Relaxed structures from a DFT study of these cases:
- the Mn-Mn pair (Mn on Al's site) in RuAl (Pm-3m); CsCl type structure, 108-site supercell
- Mn on Al's site in RuAl (Pm-3m); CsCl type structure, 108-site supercell

They can include metastable forms, forms that only their symmetry keeps from distorting, and reference structures, such as a clean host or a free molecule. Many lattices were held, and may come from another functional. Learned potentials proposed many of the starting structures, and made any amorphous part.

A supercell with Mn in place of Al (53 Al, 1 Mn and 54 Ru atoms, net moment 1.6 μB), relaxed in r2SCAN:
108
Lattice="8.9484 0 8.9484 0 8.9484 8.9484 -8.9484 0 8.9484" pbc="T T T"
Ru -2.983 0 2.99
Ru 0 0 2.983
Ru 0 2.982 2.983
Al -1.49 1.491 4.473
Al 1.492 1.491 4.474
Ru -5.962 0.004 5.97
Ru -2.987 0.004 5.97
Ru -0.007 0 5.965
Ru 2.983 0 5.966
Ru 5.966 0 5.966
Ru -2.987 2.979 5.97
Ru -0.007 2.983 5.965
Ru 2.983 2.983 5.966
Ru 0 5.966 5.966
Mn -4.474 1.491 7.457
Al -1.495 1.491 7.457
Al 1.487 1.491 7.457
Al 4.474 1.491 7.457
Al -1.49 4.475 7.457
Al 1.492 4.474 7.457
Ru -8.942 0 8.949
Ru -5.962 0.004 8.944
Ru -2.987 0.004 8.944
Ru -0.007 0 8.949
Ru 2.983 0 8.948
Ru 5.966 0 8.948
Ru -5.962 2.979 8.944
Ru -2.987 2.979 8.944
Ru -0.007 2.983 8.949
Ru 2.983 2.983 8.948
Ru 5.966 2.983 8.948
Ru -2.983 5.959 8.949
Ru 0 5.966 8.948
Al -7.458 1.491 10.441
Al -4.474 1.491 10.436
Al -1.49 1.491 10.441
Al 1.492 1.491 10.44
Al 4.474 1.491 10.444
Al 7.457 1.491 10.44
Al -4.474 4.475 10.441
Al -1.483 4.482 10.448
Al 1.494 4.472 10.437
Al 4.474 4.474 10.44
Al 1.483 7.449 10.448
Al -1.494 7.459 10.437
Ru -5.966 0 11.924
Ru -2.983 0 11.924
Ru 0 0 11.931
Ru 2.983 0 11.938
Ru -5.966 2.983 11.924
Ru -2.983 2.983 11.924
Ru 0 2.982 11.931
Ru 2.983 2.983 11.938
Ru 5.966 2.983 11.938
Ru -5.965 5.966 11.931
Ru -2.983 5.966 11.931
Ru 0 5.966 11.931
Ru 2.983 5.966 11.931
Ru 5.965 5.966 11.931
Al -4.474 1.491 13.419
Al -1.492 1.491 13.423
Al 1.49 1.491 13.421
Al 4.474 1.491 13.426
Al -7.455 4.472 13.425
Al -4.474 4.474 13.423
Al -1.494 4.472 13.425
Al 1.483 4.482 13.415
Al 4.474 4.475 13.421
Al 7.465 4.482 13.415
Al -1.483 7.449 13.415
Al -4.474 7.456 13.421
Al 1.494 7.459 13.425
Al 4.474 7.457 13.423
Ru 0.007 0 14.914
Ru -2.983 2.983 14.914
Ru 0.007 2.983 14.914
Ru 2.987 2.979 14.918
Ru -5.966 5.972 14.914
Ru -2.983 5.972 14.914
Ru 0 5.966 14.914
Ru 2.983 5.959 14.914
Ru 5.966 5.959 14.914
Al -1.487 1.491 16.405
Al 1.495 1.491 16.405
Al -4.474 4.478 16.405
Al -1.492 4.474 16.405
Al 1.49 4.475 16.405
Al 4.474 4.47 16.405
Al -7.458 7.456 16.405
Al -4.474 7.461 16.405
Al -1.49 7.456 16.405
Al 1.492 7.457 16.405
Al 4.474 7.453 16.405
Al 7.457 7.457 16.405
Ru 0.007 2.983 17.897
Ru -5.966 5.972 17.897
Ru -2.983 5.972 17.897
Ru 0 5.966 17.896
Ru 2.983 5.959 17.897
Al -1.494 4.472 19.386
Al 1.483 4.482 19.396
Al -1.483 7.449 19.396
Al -4.474 7.456 19.389
Al 1.494 7.459 19.386
Al 4.474 7.457 19.388
Ru 0 5.966 20.88
Al 1.483 7.449 22.363
Al -1.494 7.459 22.373

A supercell with Mn in place of Ru (54 Al, 1 Mn and 53 Ru atoms, net moment 2.5 μB), relaxed in r2SCAN:
108
Lattice="8.9484 0 8.9484 0 8.9484 8.9484 -8.9484 0 8.9484" pbc="T T T"
Ru -0.004 0 0.004
Ru -2.979 0 2.979
Ru 0.005 0 2.987
Ru 0.004 2.979 2.987
Al -1.5 1.487 4.479
Al 1.495 1.488 4.478
Mn -5.966 0 5.966
Ru -3.059 0 5.966
Ru -0.003 0 5.966
Ru 2.983 0 5.966
Ru -2.979 2.986 5.966
Ru 0.005 2.978 5.966
Ru -0.004 5.962 5.966
Al -4.425 1.541 7.506
Al -1.5 1.487 7.452
Al 1.495 1.488 7.454
Al 4.471 1.488 7.454
Al -1.491 4.474 7.45
Al 1.496 4.483 7.452
Ru -5.966 0 8.872
Ru 0.005 0 8.944
Ru 5.961 0 8.944
Ru 0.004 2.979 8.944
Ru 2.983 2.978 8.944
Ru 5.961 2.979 8.944
Ru -2.979 0 8.952
Ru 2.983 0 8.952
Ru -5.966 2.986 8.952
Ru -2.968 2.998 8.964
Ru -0.015 5.95 8.964
Ru 2.983 5.962 8.952
Al -7.452 1.487 10.431
Al -4.479 1.487 10.431
Al -1.491 1.485 10.44
Al 1.496 1.487 10.448
Al 4.469 1.487 10.448
Al 7.457 1.485 10.44
Al -4.481 4.474 10.44
Al -1.491 4.474 10.44
Al 1.498 4.474 10.44
Al 4.467 4.474 10.44
Al -1.491 7.464 10.44
Al 1.496 7.462 10.431
Ru -5.966 0 11.928
Ru -2.987 0 11.936
Ru -0.004 0 11.928
Ru -5.966 2.978 11.936
Ru -2.987 2.979 11.935
Ru -0.015 2.998 11.916
Ru 2.983 2.986 11.928
Ru 5.981 2.998 11.916
Ru -5.966 5.962 11.928
Ru -2.968 5.95 11.916
Ru 0.004 5.97 11.935
Ru 2.983 5.97 11.936
Ru 5.961 5.97 11.935
Ru 2.983 0 12.008
Al -4.478 1.488 13.426
Al -1.483 1.487 13.427
Al 1.442 1.541 13.373
Al 4.523 1.541 13.373
Al -7.452 4.483 13.427
Al -4.479 4.483 13.427
Al -1.491 4.474 13.429
Al 1.496 4.466 13.427
Al 4.469 4.466 13.427
Al 7.457 4.474 13.429
Al -4.425 7.408 13.373
Al -1.5 7.462 13.427
Al 1.495 7.46 13.426
Al 4.471 7.46 13.426
Ru -2.979 0 14.914
Ru 0.076 0 14.914
Ru 2.983 2.906 14.914
Ru -5.966 2.986 14.914
Ru -2.987 2.978 14.914
Ru -0.004 2.986 14.914
Ru -5.966 6.042 14.914
Ru -2.979 5.962 14.914
Ru 0.005 5.97 14.914
Ru 2.983 5.962 14.914
Ru 5.961 5.97 14.914
Al -1.483 1.487 16.401
Al -4.479 4.483 16.401
Al -1.491 4.474 16.399
Al 1.496 4.466 16.401
Al 4.469 4.466 16.401
Al -1.5 7.462 16.401
Al 1.495 7.46 16.402
Al 4.471 7.46 16.402
Al 7.466 7.462 16.401
Al 1.442 1.541 16.455
Al -7.506 7.408 16.455
Al -4.425 7.408 16.455
Ru -0.015 2.998 17.912
Ru -2.968 5.95 17.912
Ru 0.004 5.97 17.893
Ru 2.983 5.97 17.892
Ru 5.961 5.97 17.893
Al -1.491 4.474 19.388
Al 1.498 4.474 19.388
Al -4.479 7.462 19.38
Al -1.491 7.464 19.388
Al 1.496 7.462 19.397
Al 4.469 7.462 19.397
Ru -0.015 5.95 20.864
Al 1.442 7.408 22.322
Al -1.483 7.462 22.376

A supercell with Mn in place of Al and Mn in place of Al (52 Al, 2 Mn and 54 Ru atoms, net moment 3.9 μB), relaxed in r2SCAN:
108
Lattice="8.9484 0 8.9484 0 8.9484 8.9484 -8.9484 0 8.9484" pbc="T T T"
Ru -2.983 0 2.99
Ru 0 0 2.975
Al -1.489 1.491 4.471
Al 1.492 1.491 4.472
Ru -5.966 0.014 5.98
Ru -2.991 0.003 5.969
Ru 2.983 0.001 5.967
Ru -2.991 2.98 5.969
Ru -0.007 2.984 5.964
Ru 2.983 2.982 5.967
Mn -4.456 1.491 7.457
Al -1.494 1.491 7.457
Al 1.485 1.491 7.457
Al 4.48 1.491 7.457
Al -1.489 4.477 7.457
Al 1.492 4.476 7.457
Ru -8.94 0.003 8.945
Ru -5.966 0.014 8.934
Ru -2.991 0.003 8.945
Ru 2.983 0.001 8.947
Ru -5.966 2.969 8.934
Ru -2.991 2.98 8.945
Ru 2.983 2.982 8.947
Ru -2.983 5.958 8.949
Ru 0 5.973 8.949
Ru -0.007 2.984 8.95
Al -7.457 1.491 10.438
Al -4.474 1.491 10.438
Al -1.489 1.491 10.443
Al 1.492 1.491 10.442
Al 4.474 1.491 10.442
Al 7.454 1.491 10.443
Al -4.47 4.481 10.447
Al -1.48 4.482 10.448
Al 1.495 4.471 10.437
Al 4.471 4.471 10.437
Al -1.503 7.449 10.448
Al 1.487 7.45 10.447
Ru -5.966 0 11.919
Ru -2.983 0 11.924
Ru 0 0 11.939
Ru 2.983 0 11.943
Ru -5.966 2.983 11.919
Ru -2.983 2.983 11.924
Ru 0 2.983 11.939
Ru 2.983 2.983 11.943
Ru 5.965 2.983 11.939
Ru -5.966 5.966 11.931
Ru -2.986 5.966 11.931
Ru 0.003 5.966 11.931
Ru 2.983 5.966 11.931
Ru 5.963 5.966 11.931
Al -4.474 1.491 13.421
Al -1.494 1.491 13.42
Al 1.491 1.491 13.425
Al 4.474 1.491 13.425
Al -7.454 4.471 13.426
Al -4.477 4.471 13.426
Al -1.503 4.482 13.415
Al 1.487 4.481 13.415
Al 4.478 4.481 13.415
Al 7.468 4.482 13.415
Al -4.47 7.45 13.415
Al -1.48 7.449 13.415
Al 1.495 7.46 13.426
Al 4.471 7.46 13.426
Ru 0.008 0.003 14.917
Ru -2.976 2.984 14.912
Ru 0.008 2.98 14.917
Ru 2.983 2.969 14.928
Ru -5.966 5.977 14.914
Ru -2.983 5.973 14.914
Ru 0 5.958 14.914
Ru 2.983 5.954 14.914
Ru 5.965 5.958 14.914
Ru -0.007 8.947 14.912
Al -1.489 1.491 16.405
Mn 1.473 1.491 16.405
Al -4.474 4.476 16.405
Al -1.494 4.477 16.405
Al 1.491 4.472 16.405
Al 4.474 4.472 16.405
Al -7.457 7.459 16.405
Al -4.474 7.459 16.405
Al -1.489 7.454 16.405
Al 1.492 7.455 16.405
Al 4.474 7.455 16.405
Al 7.454 7.454 16.405
Ru -2.976 2.984 17.898
Ru 0.008 2.98 17.894
Ru -5.966 5.977 17.897
Ru -2.983 5.973 17.897
Ru 0 5.958 17.897
Ru 2.983 5.954 17.897
Ru -0.007 8.947 17.898
Ru 5.973 8.947 17.898
Al -1.503 4.482 19.396
Al 1.487 4.481 19.395
Al -4.47 7.45 19.395
Al -1.48 7.449 19.396
Al 1.495 7.46 19.385
Al 4.471 7.46 19.385
Ru 0 2.983 20.872
Ru 0.003 5.966 20.88
Al -1.503 7.449 22.363
Al 1.487 7.45 22.364
Ru 0 5.973 23.862
Ru -2.976 8.947 23.861

A supercell with Mn in place of Al and Mn in place of Al (52 Al, 2 Mn and 54 Ru atoms, net moment 3.3 μB), relaxed in r2SCAN:
108
Lattice="8.9484 0 8.9484 0 8.9484 8.9484 -8.9484 0 8.9484" pbc="T T T"
Ru -2.983 0 2.989
Ru 0 0 2.982
Al -1.488 1.493 4.475
Al 1.492 1.492 4.475
Ru -5.96 0.012 5.97
Ru -2.988 0.005 5.97
Ru 5.966 0 5.966
Ru -2.994 2.977 5.97
Ru -0.008 2.983 5.965
Ru 2.983 2.983 5.967
Ru 0 5.966 5.966
Mn -4.47 1.487 7.457
Al -1.494 1.491 7.457
Al 1.488 1.488 7.457
Al 4.474 1.491 7.457
Al -1.493 4.476 7.457
Al 1.491 4.474 7.457
Ru -8.942 0.007 8.948
Ru -5.96 0.012 8.944
Ru -2.988 0.005 8.944
Ru 5.966 0 8.949
Ru -2.994 2.977 8.944
Ru -0.008 2.983 8.949
Ru 2.983 2.983 8.947
Ru -2.989 5.959 8.948
Ru 0 5.966 8.949
Al -7.459 1.49 10.443
Al -4.467 1.484 10.446
Al -1.488 1.493 10.439
Al 1.492 1.492 10.439
Al 4.471 1.494 10.439
Al 7.449 1.483 10.448
Al -4.473 4.476 10.443
Al -1.484 4.482 10.448
Al 1.494 4.471 10.439
Al 4.474 4.474 10.439
Al 1.483 7.449 10.448
Al -1.491 7.457 10.435
Ru -5.966 0 11.925
Ru -2.983 0 11.925
Ru 0 0 11.932
Ru 2.982 0 11.937
Ru -5.966 2.983 11.919
Ru -2.983 2.983 11.925
Ru 0 2.982 11.937
Ru 2.983 2.983 11.943
Ru 5.966 2.983 11.937
Ru -2.983 5.965 11.931
Ru 0 5.966 11.938
Ru 2.983 5.966 11.937
Ru 5.965 5.965 11.932
Al -4.477 1.494 13.423
Al -1.499 1.483 13.415
Al 1.49 1.49 13.42
Al 4.482 1.484 13.417
Al -7.454 4.471 13.423
Al -4.474 4.474 13.424
Al -1.495 4.472 13.423
Al 1.484 4.482 13.417
Al 4.476 4.476 13.42
Al 7.465 4.482 13.415
Al -4.476 7.453 13.423
Al -1.491 7.457 13.406
Al 1.493 7.461 13.423
Al 4.482 7.465 13.415
Ru 0.007 0.007 14.914
Ru -2.975 2.982 14.914
Ru 0.012 2.989 14.919
Ru 2.983 2.983 14.92
Ru -5.966 5.973 14.914
Ru -2.975 5.973 14.913
Ru 0.005 5.96 14.918
Ru 2.977 5.954 14.919
Ru 5.959 5.959 14.914
Ru -0.007 8.941 14.913
Ru 2.983 8.941 14.914
Al -1.49 1.49 16.405
Al 1.497 1.497 16.405
Al -4.471 4.478 16.405
Al -1.488 4.475 16.405
Mn 1.487 4.479 16.405
Al 4.469 4.469 16.405
Al -7.459 7.459 16.405
Al -4.473 7.46 16.405
Al -1.491 7.457 16.405
Al 1.491 7.454 16.405
Al 4.476 7.455 16.405
Al 7.457 7.457 16.405
Ru -2.975 2.982 17.897
Ru 0.012 2.989 17.892
Ru 2.983 2.983 17.891
Ru -5.966 5.973 17.897
Ru -2.975 5.973 17.898
Ru 0.005 5.96 17.892
Ru 2.977 5.954 17.892
Ru -0.007 8.941 17.898
Ru 2.983 8.941 17.897
Al -1.495 4.472 19.388
Al 1.484 4.482 19.394
Al -4.476 7.453 19.388
Al -1.491 7.457 19.405
Al 1.493 7.461 19.388
Al 4.482 7.465 19.396
Ru 0 2.982 20.873
Ru 0 5.966 20.873
Ru 2.983 5.966 20.873
Al 1.483 7.449 22.363
Al -1.491 7.457 22.376

A supercell with Mn in place of Al and Mn in place of Al (52 Al, 2 Mn and 54 Ru atoms, net moment 3.6 μB), relaxed in r2SCAN:
108
Lattice="8.9484 0 8.9484 0 8.9484 8.9484 -8.9484 0 8.9484" pbc="T T T"
Ru 0.007 0 0.007
Ru 2.976 0 2.976
Ru 0 2.976 2.983
Al -1.492 1.487 4.475
Al 1.493 1.493 4.474
Ru -5.959 0.004 5.97
Ru -2.983 0 5.966
Ru 2.977 0 5.966
Ru 5.966 0 5.966
Ru -2.987 2.976 5.97
Ru -0.005 2.977 5.966
Ru 2.983 2.983 5.966
Ru 0 5.966 5.966
Mn -4.477 1.494 7.46
Al -1.496 1.491 7.456
Al 1.496 1.499 7.465
Al 4.476 1.49 7.455
Al -1.49 4.476 7.457
Al 1.489 4.476 7.455
Ru -5.961 0.005 8.944
Ru -2.987 0.004 8.941
Ru -0.005 0 8.943
Ru 2.983 0 8.948
Ru -5.959 2.977 8.942
Ru -2.988 2.978 8.944
Ru -0.007 2.983 8.948
Ru 2.982 2.984 8.949
Ru 5.966 2.983 8.948
Ru 5.965 0 8.954
Ru -2.983 5.959 8.955
Ru 0 5.965 8.955
Al -7.45 1.5 10.433
Al -4.472 1.489 10.44
Al -1.49 1.492 10.442
Al 1.489 1.49 10.442
Al 4.466 1.499 10.435
Al 7.457 1.493 10.438
Al -4.482 4.468 10.433
Al -1.483 4.481 10.446
Al 1.5 4.466 10.431
Al 4.476 4.476 10.442
Al 1.485 7.449 10.446
Al -1.494 7.459 10.44
Ru -2.982 0 11.925
Ru 0 0 11.931
Ru 2.988 0 11.937
Ru -5.966 2.983 11.925
Ru -2.983 2.99 11.924
Ru 0 2.989 11.931
Ru 2.983 2.983 11.938
Ru 5.966 2.977 11.937
Ru -5.959 5.966 11.931
Ru -2.978 5.97 11.936
Ru -0.006 5.972 11.937
Ru 2.977 5.965 11.931
Ru 5.966 5.966 11.931
Ru -2.978 8.944 11.938
Ru -0.005 8.944 11.936
Al -4.474 1.491 13.42
Al -1.491 1.494 13.423
Al 1.49 1.492 13.421
Al 4.475 1.491 13.427
Al -7.455 4.472 13.424
Al -4.476 4.472 13.422
Al -1.494 4.474 13.425
Al 1.485 4.481 13.414
Al 4.474 4.476 13.421
Al 7.465 4.479 13.415
Al -4.469 7.458 13.423
Mn -1.488 7.454 13.42
Al 1.491 7.459 13.425
Al 4.471 7.457 13.423
Ru 0.006 0 14.914
Ru -2.983 2.989 14.914
Ru 0.007 2.99 14.914
Ru 2.988 2.978 14.919
Ru -5.96 5.971 14.914
Ru -2.978 5.973 14.91
Ru -0.005 5.97 14.909
Ru 2.976 5.959 14.914
Ru 5.966 5.96 14.914
Ru -0.007 8.944 14.91
Al -1.489 1.491 16.405
Al 1.491 1.489 16.403
Al -4.482 4.469 16.413
Al -1.491 4.472 16.407
Al 1.498 4.468 16.414
Al 4.476 4.474 16.403
Al -7.459 7.455 16.406
Al -4.474 7.462 16.405
Al -1.492 7.458 16.401
Al 1.493 7.457 16.407
Al 4.474 7.454 16.405
Al 7.457 7.457 16.408
Ru 0.006 2.983 17.897
Ru -5.965 5.973 17.897
Ru -2.983 5.971 17.891
Ru 0 5.966 17.89
Ru 2.982 5.959 17.897
Al -1.493 4.472 19.386
Al 1.483 4.483 19.397
Al -1.484 7.449 19.393
Al -4.475 7.455 19.39
Al 1.494 7.459 19.386
Al 4.472 7.457 19.386
Ru 0.001 5.965 20.879
Al 1.487 7.449 22.363
Al -1.493 7.459 22.373

A supercell with Mn in place of Al and Mn in place of Al (52 Al, 2 Mn and 54 Ru atoms), relaxed in r2SCAN:
108
Lattice="8.9484 0 8.9484 0 8.9484 8.9484 -8.9484 0 8.9484" pbc="T T T"
Ru 0.007 0 0.007
Ru 2.976 0 2.976
Ru -0.001 2.975 2.983
Al -1.493 1.486 4.476
Al 1.494 1.493 4.474
Ru -5.96 0.005 5.971
Ru -2.983 0 5.966
Ru 2.977 0.001 5.966
Ru 5.966 0 5.966
Ru -2.988 2.977 5.971
Ru -0.005 2.977 5.966
Ru 2.983 2.983 5.966
Ru 0 5.965 5.965
Mn -4.478 1.495 7.461
Al -1.497 1.49 7.456
Al 1.496 1.499 7.464
Al 4.476 1.49 7.455
Al -1.489 4.476 7.457
Al 1.489 4.476 7.456
Ru -5.961 0.005 8.944
Ru -2.988 0.005 8.942
Ru -0.005 0 8.943
Ru 2.983 0 8.949
Ru -5.957 2.974 8.94
Ru -2.987 2.978 8.944
Ru -0.007 2.982 8.948
Ru 2.982 2.984 8.949
Ru 5.965 2.983 8.949
Ru 5.965 0.001 8.954
Ru -2.983 5.958 8.956
Ru 0.001 5.965 8.955
Al -7.45 1.5 10.433
Al -4.471 1.489 10.441
Al -1.489 1.492 10.442
Al 1.489 1.49 10.442
Al 4.467 1.499 10.435
Al 7.457 1.493 10.438
Al -4.483 4.467 10.433
Al -1.483 4.481 10.447
Al 1.501 4.465 10.431
Al 4.476 4.476 10.442
Al 1.484 7.448 10.447
Al -1.494 7.46 10.439
Ru -2.982 -0.001 11.925
Ru 0 0 11.931
Ru 2.988 0 11.937
Ru -5.966 2.983 11.924
Ru -2.983 2.99 11.924
Ru 0.001 2.99 11.931
Ru 2.983 2.982 11.939
Ru 5.966 2.977 11.937
Ru -5.958 5.966 11.932
Ru -2.978 5.97 11.936
Ru -0.009 5.974 11.94
Ru 2.976 5.965 11.931
Ru 5.966 5.965 11.931
Ru -2.978 8.943 11.937
Ru -0.005 8.944 11.936
Al -4.474 1.492 13.42
Al -1.491 1.494 13.422
Al 1.489 1.492 13.421
Al 4.476 1.49 13.428
Al -7.455 4.472 13.424
Al -4.476 4.472 13.422
Al -1.494 4.473 13.425
Al 1.484 4.481 13.414
Al 4.474 4.476 13.421
Al 7.464 4.479 13.415
Al -4.468 7.458 13.424
Mn -1.488 7.453 13.419
Al 1.492 7.46 13.425
Al 4.471 7.457 13.422
Ru 0.006 -0.001 14.913
Ru -2.983 2.989 14.915
Ru 0.007 2.99 14.914
Ru 2.988 2.978 14.919
Ru -5.96 5.971 14.914
Ru -2.978 5.972 14.909
Ru -0.005 5.97 14.909
Ru 2.976 5.958 14.914
Ru 5.966 5.96 14.913
Ru -0.006 8.943 14.909
Al -1.488 1.492 16.406
Al 1.491 1.489 16.403
Al -4.481 4.47 16.413
Al -1.491 4.472 16.407
Al 1.498 4.467 16.414
Al 4.477 4.475 16.403
Al -7.459 7.455 16.406
Al -4.473 7.463 16.404
Al -1.493 7.458 16.4
Al 1.494 7.457 16.407
Al 4.474 7.454 16.406
Al 7.457 7.457 16.409
Ru 0.007 2.983 17.898
Ru -5.965 5.973 17.896
Ru -2.983 5.971 17.891
Ru -0.001 5.966 17.889
Ru 2.982 5.959 17.898
Al -1.493 4.472 19.386
Al 1.482 4.483 19.397
Al -1.484 7.45 19.393
Al -4.475 7.455 19.39
Al 1.494 7.458 19.386
Al 4.472 7.457 19.386
Ru 0.001 5.965 20.879
Al 1.487 7.45 22.364
Al -1.493 7.459 22.373

A supercell with Mn in place of Al and Mn in place of Al (52 Al, 2 Mn and 54 Ru atoms), relaxed in r2SCAN:
108
Lattice="8.9484 0 8.9484 0 8.9484 8.9484 -8.9484 0 8.9484" pbc="T T T"
Ru -2.983 0.001 2.99
Ru 0.001 0.001 2.982
Al -1.487 1.493 4.474
Al 1.492 1.492 4.475
Ru -5.96 0.009 5.97
Ru -2.988 0.005 5.97
Ru 5.966 0 5.965
Ru -2.992 2.977 5.97
Ru -0.008 2.983 5.965
Ru 2.983 2.983 5.967
Ru 0 5.966 5.965
Mn -4.471 1.489 7.457
Al -1.494 1.49 7.457
Al 1.488 1.488 7.457
Al 4.475 1.491 7.457
Al -1.493 4.476 7.457
Al 1.491 4.475 7.457
Ru -8.942 0.006 8.949
Ru -5.96 0.009 8.944
Ru -2.988 0.005 8.944
Ru 5.966 0 8.949
Ru -2.992 2.977 8.944
Ru -0.008 2.983 8.949
Ru 2.983 2.983 8.947
Ru -2.989 5.959 8.949
Ru 0 5.966 8.949
Al -7.458 1.491 10.441
Al -4.468 1.486 10.442
Al -1.487 1.493 10.44
Al 1.492 1.492 10.439
Al 4.471 1.494 10.439
Al 7.449 1.483 10.448
Al -4.474 4.475 10.441
Al -1.483 4.482 10.448
Al 1.494 4.471 10.439
Al 4.474 4.474 10.439
Al 1.483 7.449 10.448
Al -1.491 7.457 10.436
Ru -5.966 0 11.925
Ru -2.983 0.001 11.924
Ru 0.001 0.001 11.932
Ru 2.983 0 11.938
Ru -5.966 2.983 11.92
Ru -2.983 2.983 11.925
Ru 0 2.983 11.938
Ru 2.983 2.983 11.943
Ru 5.965 2.983 11.938
Ru -2.984 5.965 11.93
Ru 0.001 5.965 11.938
Ru 2.983 5.965 11.938
Ru 5.965 5.965 11.932
Al -4.477 1.494 13.423
Al -1.499 1.483 13.414
Al 1.491 1.491 13.421
Al 4.48 1.486 13.42
Al -7.454 4.471 13.423
Al -4.475 4.474 13.424
Al -1.495 4.472 13.423
Al 1.486 4.48 13.42
Al 4.475 4.475 13.421
Al 7.465 4.482 13.414
Al -4.476 7.453 13.423
Al -1.491 7.457 13.404
Al 1.493 7.461 13.423
Al 4.482 7.465 13.414
Ru 0.006 0.006 14.914
Ru -2.975 2.983 14.914
Ru 0.009 2.989 14.918
Ru 2.983 2.983 14.924
Ru -5.966 5.973 14.914
Ru -2.975 5.973 14.912
Ru 0.005 5.961 14.918
Ru 2.977 5.956 14.918
Ru 5.959 5.959 14.914
Ru -0.007 8.941 14.912
Ru 2.983 8.941 14.914
Al -1.49 1.49 16.405
Al 1.496 1.496 16.405
Al -4.471 4.478 16.405
Al -1.488 4.476 16.405
Mn 1.489 4.477 16.405
Al 4.469 4.469 16.405
Al -7.459 7.459 16.405
Al -4.473 7.46 16.405
Al -1.491 7.457 16.405
Al 1.49 7.454 16.405
Al 4.476 7.455 16.405
Al 7.457 7.457 16.405
Ru -2.975 2.983 17.897
Ru 0.009 2.989 17.892
Ru 2.983 2.983 17.887
Ru -5.966 5.973 17.897
Ru -2.975 5.973 17.899
Ru 0.005 5.961 17.893
Ru 2.977 5.956 17.892
Ru -0.007 8.941 17.899
Ru 2.983 8.941 17.897
Al -1.495 4.472 19.388
Al 1.486 4.48 19.391
Al -4.476 7.453 19.388
Al -1.491 7.457 19.407
Al 1.493 7.461 19.388
Al 4.482 7.465 19.396
Ru 0 2.983 20.873
Ru 0.001 5.965 20.873
Ru 2.983 5.965 20.873
Al 1.483 7.449 22.363
Al -1.491 7.457 22.375

A supercell with Mn in place of Al and Mn in place of Al (52 Al, 2 Mn and 54 Ru atoms), relaxed in r2SCAN:
108
Lattice="8.9484 0 8.9484 0 8.9484 8.9484 -8.9484 0 8.9484" pbc="T T T"
Ru -2.983 0 2.99
Ru 0 0 2.976
Al -1.49 1.491 4.473
Al 1.492 1.491 4.473
Ru -5.966 0.008 5.973
Ru -2.993 0.005 5.971
Ru 2.983 0 5.966
Ru -2.993 2.977 5.971
Ru -0.007 2.984 5.964
Ru 2.983 2.982 5.966
Mn -4.474 1.491 7.457
Al -1.495 1.491 7.457
Al 1.487 1.491 7.457
Al 4.479 1.491 7.457
Al -1.49 4.476 7.457
Al 1.492 4.476 7.457
Ru -8.938 0.005 8.943
Ru -5.966 0.008 8.941
Ru -2.993 0.005 8.943
Ru 2.983 0 8.948
Ru -5.966 2.975 8.941
Ru -2.993 2.977 8.943
Ru -0.007 2.984 8.95
Ru 2.983 2.982 8.948
Ru -2.983 5.959 8.948
Ru 0 5.973 8.948
Al -7.457 1.491 10.437
Al -4.474 1.491 10.437
Al -1.49 1.491 10.441
Al 1.492 1.491 10.441
Al 4.473 1.491 10.441
Al 7.456 1.491 10.441
Al -4.468 4.482 10.447
Al -1.482 4.481 10.446
Al 1.494 4.472 10.437
Al 4.471 4.472 10.437
Al 1.486 7.449 10.447
Al -1.501 7.451 10.446
Ru -5.966 0 11.92
Ru -2.983 0 11.924
Ru 0 0 11.938
Ru 2.983 0 11.943
Ru -5.966 2.983 11.92
Ru -2.983 2.983 11.924
Ru 0 2.983 11.938
Ru 2.983 2.983 11.943
Ru 5.966 2.983 11.938
Ru -5.966 5.966 11.931
Ru -2.984 5.966 11.931
Ru 0.001 5.966 11.931
Ru 2.983 5.966 11.931
Ru 5.964 5.966 11.931
Al -4.475 1.491 13.421
Al -1.493 1.491 13.421
Al 1.491 1.491 13.425
Al 4.474 1.491 13.425
Al -7.454 4.472 13.425
Al -4.477 4.472 13.425
Al -1.501 4.481 13.416
Al 1.486 4.482 13.415
Al 4.48 4.482 13.415
Al 7.467 4.481 13.416
Al -4.468 7.449 13.415
Al -1.482 7.451 13.416
Al 1.494 7.46 13.425
Al 4.471 7.46 13.425
Ru 0.01 0.005 14.919
Ru -2.976 2.984 14.913
Ru 0.01 2.977 14.919
Ru 2.983 2.975 14.922
Ru -5.966 5.977 14.914
Ru -2.983 5.973 14.914
Ru 0 5.959 14.914
Ru 2.983 5.954 14.914
Ru 5.966 5.959 14.914
Ru -0.007 8.947 14.913
Al -1.488 1.491 16.405
Mn 1.491 1.491 16.405
Al -4.475 4.476 16.405
Al -1.493 4.476 16.405
Al 1.491 4.472 16.405
Al 4.474 4.472 16.405
Al -7.457 7.46 16.405
Al -4.474 7.46 16.405
Al -1.49 7.455 16.405
Al 1.492 7.456 16.405
Al 4.473 7.456 16.405
Al 7.456 7.455 16.405
Ru -2.976 2.984 17.898
Ru 0.01 2.977 17.891
Ru -5.966 5.977 17.897
Ru -2.983 5.973 17.897
Ru 0 5.959 17.897
Ru 2.983 5.954 17.897
Ru -0.007 8.947 17.898
Ru 5.973 8.947 17.898
Al -1.501 4.481 19.395
Al 1.486 4.482 19.396
Al -4.468 7.449 19.396
Al -1.482 7.451 19.395
Al 1.494 7.46 19.386
Al 4.471 7.46 19.386
Ru 0 2.983 20.873
Ru 0.001 5.966 20.88
Al 1.486 7.449 22.363
Al -1.501 7.451 22.365
Ru 0 5.973 23.863
Ru -2.976 8.947 23.861
